Within LAK on r²SCAN geometries, a Ga atom (bonded to 6 O at 1.95 to 2.05 Å) in a-InGaZnO₄ model prepared by cooling at 3 K/ps (quenched structure 5, no defects) (remark: such values missed their lab check; a learned potential made the glass; the sign means little, as η is near 1) is found to have a C_Q(⁷¹Ga) of -7.5 MHz.